First-principles data

SrBiCuS3 (space group Cmcm), (001) surface by r²SCAN → γ_surf 0.34 J m⁻²
Bi2BeTa2O9(11-1) surface (space group Cc, monoclinic) by r²SCAN → γ_surf 0.97 J m⁻²
Al2GeS (space group I-42d), (211) surface by r²SCAN → γ_surf 0.84 J m⁻²
α-quartz GeO2(0001) surface by r²SCAN → γ_surf 0.84 J m⁻²
Mg8Rh5(110) surface (space group Fd-3m, cubic) by r²SCAN → γ_surf 1.34 J m⁻²
fcc Rh(110) surface by r²SCAN → γ_surf 2.66 J m⁻²
Cd2RuCl6(101) surface (space group Pnnm, orthorhombic) by r²SCAN+rVV10 → γ_surf 0.44 J m⁻²
GdGa18B5N24(11-2) surface (space group P1, triclinic) by r²SCAN → γ_surf 1.49 J m⁻²